NdMg2(110) [Fd-3m] on an aluminum antimonide (110) [F-43m] substrate
functional: r2SCAN+rVV10 with HSE06 band edges
remark: this method failed a lab check: a barrier's change between two metals on one substrate; 4f levels left out
electron barrier: 0.929 eV
hole barrier: 0.625 eV

Cmcm YGe(010) on Pm-3m KZnF3(110)
functional: r2SCAN+rVV10 with HSE06 band edges
remark: this method failed a lab check: a barrier's change between two metals on one substrate
electron barrier: 1.68 eV
hole barrier: 4.69 eV

ruthenium(10-10) [P63/mmc] on a barium peroxide (001) [I4/mmm] substrate
functional: r2SCAN+rVV10 with HSE06 band edges
remark: this method failed a lab check: a barrier's change between two metals on one substrate
electron barrier: 3.04 eV
hole barrier: 0.815 eV

P-6m2 NbN(10-10) on Pnma CaSnO3(010)
functional: r2SCAN+rVV10 with HSE06 band edges
remark: this method failed a lab check: a barrier's change between two metals on one substrate
electron barrier: 1.45 eV
hole barrier: 2.76 eV

antimony(01-15) [R-3m] on a BST50(110) [I4mm] [perovskite (100)] substrate
functional: r2SCAN+rVV10 with HSE06 band edges
remark: this method failed a lab check: a barrier's change between two metals on one substrate
electron barrier: 0.496 eV
hole barrier: 2.81 eV

scandium monoselenide (100) [Fm-3m] on a magnesium oxide (100) [Fm-3m] substrate
functional: r2SCAN+rVV10 with HSE06 band edges
remark: this method failed a lab check: a barrier's change between two metals on one substrate
electron barrier: 3.70 eV
hole barrier: 2.99 eV

I4/mmm NbPd3(001) on P42/mnm SnO2(100), fit 3
functional: r2SCAN+rVV10 with HSE06 band edges
remark: this method failed a lab check: a barrier's change between two metals on one substrate
electron barrier: -0.546 eV
hole barrier: 3.40 eV

lanthanum/silicon(111)
functional: r2SCAN with HSE06 band edges
electron barrier: 0.128 eV
hole barrier: 0.991 eV
measured: La on Si: Schottky barrier for electrons 0.4 eV (n-type), Schottky barrier for holes 0.7 eV (p-type)

copper disulfide (110) [Pa-3] on a lithium telluride (110) [Fm-3m] substrate, fit 2
functional: r2SCAN+rVV10 with HSE06 band edges
remark: this method failed a lab check: a barrier's change between two metals on one substrate
electron barrier: 1.91 eV
hole barrier: 1.01 eV

TmAu(100) [Pm-3m] on a tin dioxide (100) [P42/mnm] substrate, fit 2
functional: r2SCAN+rVV10 with HSE06 band edges
remark: this method failed a lab check: a barrier's change between two metals on one substrate; 4f levels left out
electron barrier: -0.688 eV
hole barrier: 3.54 eV

Ir(001) on GeO2(110) (rutile structure)
functional: r2SCAN+rVV10 with HSE06 band edges
electron barrier: 1.07 eV

tungsten carbide (10-10) [P-6m2] on a zinc sulfide (110) [F-43m] substrate
functional: r2SCAN+rVV10 with HSE06 band edges
remark: this method failed a lab check: a barrier's change between two metals on one substrate
electron barrier: 1.03 eV
hole barrier: 2.37 eV

Mo on In2AsP(001)
functional: r2SCAN with HSE06 band edges
remark: this method failed a lab check: a barrier's change between two contacts on one III–V crystal; this method failed a lab check: a barrier's change between two nitrides or other such compounds on Si or Ge
electron barrier: -0.0500 eV
hole barrier: 0.801 eV

Fm-3m Pd(100) on Pm-3m BaZrO3(100), fit 2
functional: r2SCAN+rVV10 with HSE06 band edges
remark: this method failed a lab check: a barrier's change between two metals on one substrate
electron barrier: 1.83 eV
hole barrier: 2.85 eV

Rh(111) on Al2O3(100) (β-gallia structure)
functional: r2SCAN+rVV10 with HSE06 band edges
electron barrier: 3.08 eV

ML gallium telluride contacted by zirconium silicon selenide
functional: r2SCAN+rVV10 with HSE06 band edges
remark: this method failed a lab check: a barrier's change between two contacts, against spectra
electron barrier: 1.34 eV
hole barrier: 0.779 eV